DFT results

compound  system  functional  remark  result
β-Si3N4(0001) with 6.0 F and 6.0 NH per nm²  ligand transfer F* + In(CH3)3 → CH3* + InF(CH3)2, which hands CH3 to a top Si atom (originally bonded to 3 N and 1 F), 1.50 nm² cell  HSE06-D3(BJ)//r²SCAN+rVV10  not checked against measurements  adsorption energy before reaction (negative if bound) -0.64 eV; reaction energy (from the separated reactants to the separated products) 0.37 eV; reaction energy (from the separated reactants to the adsorbed products, before desorption) -0.43 eV; desorption energy of the gaseous product 0.80 eV
α-cristobalite SiO2(101) slab with 4.9 single Si–OH groups per square nanometer of surface  reaction Sn-O-H* + TiCl4 → Sn-O-TiCl3* + HCl (next cycle's ligand exchange; following O-H* + SnCl4 → O-SnCl3* + HCl and then O-SnCl3* + H2O → O-SnCl2(OH)* + HCl and then O-SnCl2(OH)* + H2O → O-SnCl(OH)2* + HCl and then O-SnCl(OH)2* + H2O → O-Sn(OH)3* + HCl; the grafted Sn is bonded to one O and one OH of the surface), 1.63 nm² surface cell  rev-vdW-DF2//r²SCAN+rVV10  not checked against measurements; the starting surface has a lower form  adsorption energy before reaction (negative if bound) -0.99 eV; reaction energy (from the separated reactants to the separated products) -0.16 eV; reaction energy (from the separated reactants to the separated products, at the best site found) -0.35 eV; reaction energy (from the separated reactants to the adsorbed products, before desorption) -0.60 eV; desorption energy of the gaseous product 0.43 eV
Si0.5Ge0.5(100)-(2×1) surface, each dimer atom capped by one F  etch step (*Ge)2SiF2 + F2(g) → (*Ge)SiF3 + *GeF (F2 breaking the Si-Ge back bond; once the site has reacted with 1 F2), Si site with initial d(Si–F) = 1.58, 1.59 Å and d(Si–Ge) = 2.37, 2.37 Å, 1.22 nm² supercell  r²SCAN+rVV10  not checked against measurements; one random arrangement of the alloy  adsorption energy before reaction (negative if bound) -0.23 eV
hydroxylated monoclinic-phase HfO2(-111) at 2.3 terminal plus 2.3 bridging OH per nm²  reaction OH* + N2H4 → NHNH2* + H2O (surface group's replacement), 1.31 nm² surface cell  RPBE//r²SCAN+rVV10  not checked against measurements  adsorption energy before reaction (negative if bound) -0.85 eV; reaction energy (from the separated reactants to the separated products) 0.20 eV; reaction energy (from the separated reactants to the adsorbed products, before desorption) -0.06 eV; desorption energy of the gaseous product 0.27 eV